Computed values

Formula; Space group; System; Functional; Remark; Work function Φ [eV]
Nb7Ta; I4/mmm, #139; (100)-oriented surface, 6.9 Å thick layer; r2SCAN+SOC; -; 4.68
Cu4LaSc; P6/mmm, #191; (10-10)-oriented surface, 11.0 Å thick layer; r²SCAN; -; 4.04
CN2Ti3; Cmcm, #63; (110)-oriented surface, 8.0 Å thick layer; rVV10; -; 3.91
AgRhTi4; -; (110) thin film, ~8 Å thick, outermost Rh replaced by Au; GGA-PBEsol; -; 4.15
Cr3W; -; (110) thin film, ~8 Å thick, outermost Cr replaced by Fe; r²SCAN; doubtful; 4.95
CHf2Rh6; Fm-3m, #225; (111)-oriented surface, 9.2 Å thick layer; HSE; -; 5.12
GeLa3N; P4/mbm, #127; (100)-oriented surface, 3.5 Å thick layer; r²SCAN; -; 2.55
CaIn2Pd4; P42/mnm, #136; (100)-oriented surface, 11.7 Å thick layer; GGA-PBEsol; -; 3.61